Ta$_{3}$C$_{2}$ (R$\bar{3}$m, No. 166), (01$\bar{1}$8) surface plane; DFT (r2SCAN); WF: 3.57 eV
TiSrSiO$_{5}$ (C2/c, No. 15); DFT (r2SCAN); theoretical density: 4.15 g/cm³; cohesive energy of the solid: 6.47 eV/atom